{"formula": "CuNiSnO₄", "sg": "Imma, No. 74", "xc": "r2SCAN+U", "E_form [eV atom⁻¹]": -1.3}
{"formula": "ReSbO₆", "sg": "P2₁/m, No. 11", "xc": "DFT-r2SCAN", "E_form [eV atom⁻¹]": -1.5}
{"formula": "Y₃PtSi₃", "sg": "Imm2, No. 44", "xc": "DFT-r2SCAN", "E_form [eV atom⁻¹]": -1.0}
{"formula": "TiFe₄Si₃", "sg": "P4/mmm, No. 123", "xc": "DFT-r2SCAN", "E_form [eV atom⁻¹]": -0.4}
{"formula": "Hf₆AgAs₂", "sg": "P6̄2m, No. 189", "xc": "DFT-r2SCAN", "E_form [eV atom⁻¹]": -0.5}
{"formula": "SrCrCmZrO₆", "sg": "R3m, No. 160", "xc": "r2SCAN+U", "E_form [eV atom⁻¹]": -3.3}
{"formula": "YAgP₂S₆", "sg": "P3̄1c, No. 163", "xc": "r2SCAN+rVV10", "E_form [eV atom⁻¹]": -0.8}
{"formula": "Cs₃HgCl₅", "sg": "I4/mcm, No. 140", "xc": "r2SCAN+rVV10", "E_form [eV atom⁻¹]": -1.9}